Calculated properties

compound, symmetry, system, method, electron affinity [eV]
Ba2MnO3, "C2/c, no. 15", "(010) surface, terminated by half a plane of Mn4O2 over 2 O, from the bulk band edges", r2SCAN+U, 0.51